formula & symmetry & case & method & remark & result \\
\hline
zinc orthostannate (101) [spinel (111)]/InGaN₂(100) [wurtzite (11-20)] & - & - & r2SCAN+rVV10 & - & interface dipole -0.02 eV \\
tetragonal Ti₃Ir₂Pd & P4/mmm, #123 & - & DFT (r2SCAN) & - & electric field gradient Vzz at Ir 6.79 ×10²¹ V/m²; asymmetry parameter of the electric field gradient at Ir 0.00; modulus of the iridium nuclear quadrupole coupling e²Qq/h 134 MHz; Ir NQR frequency ν_NQR (highest line) 67.0 MHz \\
Sr2Ir2Al & C2/c & 193Ir Mössbauer spectrum & DFT (r2SCAN) & - & electric quadrupole splitting at the iridium nucleus -4.66 mm/s; electric field gradient Vzz at Ir -29.9 ×10²¹ V/m²; asymmetry parameter of the electric field gradient at Ir 0.26 \\
Ir2ZnB2 & I4/mmm & - & HSE06 with spin–orbit coupling & - & thermopower S (undoped, a direction, 300 K) 18 μV K⁻¹; thermopower S (undoped, a direction, 600 K) 25 μV K⁻¹; thermopower S (undoped, a direction, 900 K) 25 μV K⁻¹; undoped c-axis Seebeck coefficient at 300 K -20 μV K⁻¹; undoped c-axis Seebeck coefficient at 600 K -74 μV K⁻¹; undoped c-axis Seebeck coefficient at 900 K -124 μV K⁻¹ \\
In2Se3-oct/lead iodide van der Waals heterostructure & - & - & HSE06 with a spin-orbit shift & - & calculated energy gap of the bottom layer 2.450 eV; calculated energy gap of the top layer 1.504 eV \\
monoclinic Y₂NiP & P2₁/m, #11 & - & DFT (r2SCAN) & - & electric field gradient Vzz at Ni 4.29 ×10²¹ V/m²; asymmetry parameter of the electric field gradient at Ni 0.03; modulus of the nickel nuclear quadrupole coupling e²Qq/h 16.8 MHz; Ni NQR frequency ν_NQR (highest line) 8.40 MHz; electric field gradient Vzz at P 0.83 ×10²¹ V/m²; asymmetry parameter of the electric field gradient at P 0.60 \\
monoclinic Ba₂GaGeN & P2₁/m, #11 & N antisite on the Ge site (N_Ge), in the growth environment that most promotes this defect & r2SCAN+rVV10 with HSE06 band edges & further charges may be stable & formation energy E_f of the defect with charge +1 for a Fermi level at the top of the valence band 0.95 eV; formation energy E_f of the defect with charge 0 for a Fermi level at the top of the valence band 1.32 eV \\
hexagonal Sc₆MnGa₂ & P6̄2m, #189 & - & r2SCAN with spin–orbit coupling & - & magnetocrystalline anisotropy constant 0.021 MJ/m³; magnetic anisotropy energy (MAE) 0.025 meV per magnetic atom \\
triclinic Cs₂Hg₃Sn₂S₈ & P1̄, #2 & electrons as charge carriers & r2SCAN with spin–orbit coupling & - & peak relaxation-time-normalized power factor at 900 K with S at least 100 μV K⁻¹ in absolute value 12 ×10¹⁰ W/(m K² s) \\
hexagonal Sr₆PtSb₂ & P6̄2m, #189 & - & r2SCAN+rVV10 & - & electric field gradient Vzz at Pt 16.7 ×10²¹ V/m²; asymmetry parameter of the electric field gradient at Pt 0.00; electric field gradient Vzz at Sb -0.18 ×10²¹ V/m²; modulus of the antimony nuclear quadrupole coupling e²Qq/h 2.41 MHz; Sb NQR frequency ν_NQR (highest line) 0.724 MHz \\
orthorhombic Ra₂BiF₈ & Imm2, #44 & - & r2SCAN shifted to the HSE06 gap & - & long-wavelength refractive index 1.78; electronic part of the relative permittivity (εel) 3.17; index of refraction at 589 nm 1.84; long-wavelength Δn 0.111; birefringence Δn at 589 nm 0.275; direct absorption onset at α = 1 μm⁻¹ 1.58 eV \\
triclinic RbY₆C₂Br₁₂ & P1̄, #2 & - & r2SCAN+rVV10 & - & me* (DOS) 4.3 m_e; conduction band effective density of states Nc at 300 K 2.2e+20 cm⁻³; energy separation to the next conduction band of the same spin 0.80 eV; effective mass of holes 7.3 m_e; hole density-of-states effective mass 8.1 m_e; effective density of states in the valence band at 300 K 5.7e+20 cm⁻³ \\
cubic carbon(111)/tungsten diselenide (0001) & - & - & r2SCAN+rVV10 & - & shortest nearest-neighbor distance across the interface 3.09 Å \\
monoclinic Mg₆IrPt₅ & P2/m, #10 & Mössbauer hyperfine parameters of 193Ir & DFT (r2SCAN) & - & electric quadrupole splitting at the iridium nucleus 2.42 mm/s; electric field gradient Vzz at Ir 15.6 ×10²¹ V/m²; asymmetry parameter of the electric field gradient at Ir 0.23 \\
orthorhombic MgTa₂N₄ & Cmcm, #63 & - & HSE06 with spin–orbit coupling & - & thermopower S (undoped, a direction, 600 K) -258 μV K⁻¹ \\
14H-SiC & P3m1 & holes & HSE06 with spin–orbit coupling & - & Seebeck coefficient at 300 K and a carrier concentration of 1e+18 cm⁻³ 599 μV K⁻¹; Seebeck coefficient at 300 K and a carrier concentration of 1e+19 cm⁻³ 401 μV K⁻¹; Seebeck coefficient at 300 K and a carrier concentration of 1e+20 cm⁻³ 210 μV K⁻¹; Seebeck coefficient at 300 K and a carrier concentration of 1e+21 cm⁻³ 69 μV K⁻¹ \\
tetragonal SrCa₂Au₂ & P4/mbm, #127 & - & DFT (r2SCAN) & - & electric field gradient Vzz at Au 15.4 ×10²¹ V/m²; asymmetry parameter of the electric field gradient at Au 0.58; modulus of the gold nuclear quadrupole coupling e²Qq/h 203 MHz; Au NQR frequency ν_NQR (highest line) 107 MHz \\
orthorhombic Te & Pnnm, #58 & - & r2SCAN+rVV10 & - & luminous transmittance T_lum for a 10 nm thin film 19 % \\
(GdₓBi₁₋ₓ)₂Sn₂O₇ (x = 0.625) & Fd3̄m, #227 & random-alloy phase & DFT (r2SCAN) & The cell didn't keep the structure that is given, since the atoms of one kind of site moved 0.17 Å together, so its values are those of a distorted form & net spin magnetic moment per atom 0.00 μB per atom \\
tetragonal Cu₂BeSiTe₄ & I4̄2m, #121 & Si antisite on the Be site (Si_Be) & hybrid DFT (HSE06) & - & (2+/+) CTL above the VBM 0.07 eV; (2+/+) CTL below the CBM 0.75 eV; (+/0) CTL above the VBM 0.27 eV; (+/0) CTL below the CBM 0.54 eV \\
Ti4TaMo & C2/m & - & DFT (r2SCAN) & - & elastic constant C46 -1.2 GPa \\
hexagonal LaCo₃Sn₂ & P6₃/mmc, #194 & - & r2SCAN with spin–orbit coupling & - & magnetocrystalline anisotropy constant -0.55 MJ/m³; magnetic anisotropy energy (MAE) -0.13 meV per magnetic atom \\
orthorhombic Sc₄Cu₃Au & Pmmm, #47 & - & DFT (r2SCAN) & - & electric field gradient Vzz at Au 9.00 ×10²¹ V/m²; asymmetry parameter of the electric field gradient at Au 0.17; modulus of the gold nuclear quadrupole coupling e²Qq/h 119 MHz; Au NQR frequency ν_NQR (highest line) 59.8 MHz \\
YP5 & P21/m & electrons & HSE06 with spin–orbit coupling & - & peak relaxation-time-normalized power factor at 600 K with S at least 100 μV K⁻¹ in absolute value 10 ×10¹⁰ W/(m K² s); peak relaxation-time-normalized power factor at 900 K with S at least 100 μV K⁻¹ in absolute value 20 ×10¹⁰ W/(m K² s) \\